{"compound": "MgGa6Al", "space_group": "P4/mmm, no. 123", "method": "DFT (PBEsol)", "volume [Å³ per atom]": 17.5}
{"compound": "C5H9NSe3S", "space_group": "P1, no. 1", "method": "HSE06+D3", "density [g/cm³]": 2.267, "mean distance to the nearest neighbour [Å]": 1.270, "lattice constant a [Å]": 5.452, "lattice constant b [Å]": 6.408, "lattice constant c [Å]": 7.750, "mean distance from the Se site to its first shell of neighbours [Å]": 1.726}
{"compound": "Tl2BaPtO4", "space_group": "I-4m2", "method": "MACE-MPA-0 (machine-learned potential)", "energy of formation [eV per atom]": -1.16}
{"compound": "Pb3HgTe4", "space_group": "R-3m", "method": "HSE12", "calculated band gap [eV]": 0.50}